Within RPBE-D3//r2SCAN+rVV10, CoCp(CO)2 adsorbed on amorphous SiO2 with 4.1 OH per nm² (coverage 0.69 per nm², intact) (remark: the same calculation in r2SCAN+rVV10 missed its lab check; one small patch, and a learned potential made the glass; the surface is metastable, as it has a lower form) is found to have a ΔE_ads (negative means binding) of -0.88 eV.